{"compound": "perovskite GdGaO₃", "method": "r2SCAN+rVV10", "shear modulus [GPa]": 92, "Young's modulus [GPa]": 241}
{"compound": "Ge2SeS", "space_group": "P21/m", "method": "r2SCAN", "shear modulus [GPa]": 17, "Young's modulus [GPa]": 41}
{"compound": "rutile-type RhO₂", "method": "r2SCAN", "shear modulus [GPa]": 90, "Young's modulus [GPa]": 243}
{"compound": "CaGaO(BO₃)", "space_group": "Ccc2", "method": "r2SCAN", "shear modulus [GPa]": 27, "Young's modulus [GPa]": 74}
{"compound": "L12 NbRu₃", "space_group": "Pm3̄m", "method": "r2SCAN", "shear modulus [GPa]": 134, "Young's modulus [GPa]": 349}
{"compound": "ScGaO₃", "space_group": "C2/m", "method": "r2SCAN", "shear modulus [GPa]": 71, "Young's modulus [GPa]": 185}
{"compound": "Ti3Se4", "space_group": "P63/m", "method": "r2SCAN", "shear modulus [GPa]": 41, "Young's modulus [GPa]": 99}
{"compound": "Sc5ZrC4", "space_group": "C2/m", "method": "r2SCAN", "shear modulus [GPa]": 89, "Young's modulus [GPa]": 215}
{"compound": "Nb₉O₂₁(AsO₄)", "space_group": "C2", "method": "r2SCAN+rVV10", "shear modulus [GPa]": 75, "Young's modulus [GPa]": 195}
{"compound": "YZrBi", "space_group": "I4/mmm", "method": "r2SCAN+rVV10", "shear modulus [GPa]": 43, "Young's modulus [GPa]": 109}
{"compound": "Bi₃O₄Cl", "space_group": "C2/c", "method": "r2SCAN", "shear modulus [GPa]": 22, "Young's modulus [GPa]": 57}
{"compound": "Sr₂AgHg", "space_group": "Amm2", "method": "r2SCAN+rVV10", "shear modulus [GPa]": 13, "Young's modulus [GPa]": 34}
{"compound": "NaSn₂Se₃", "space_group": "Immm", "method": "r2SCAN+rVV10", "shear modulus [GPa]": 25, "Young's modulus [GPa]": 64}
{"compound": "ZnTi₃N₂", "space_group": "P6₃/mmc", "method": "r2SCAN", "shear modulus [GPa]": 118, "Young's modulus [GPa]": 289}
{"compound": "Zr15WO32", "space_group": "I-42m", "method": "r2SCAN", "shear modulus [GPa]": 73, "Young's modulus [GPa]": 194}
{"compound": "Ti₃Mn", "space_group": "Immm", "method": "r2SCAN", "shear modulus [GPa]": 74, "Young's modulus [GPa]": 190}